{"compound": "Zn3PbSe4", "space_group": "Pm-3m, No. 221", "method": "HSE06", "remark": "doubtful: the cell and its end members may not have kept one structure", "energy of mixing from PbSe and ZnSe in the Fm-3m structure [meV/atom]": 138.2}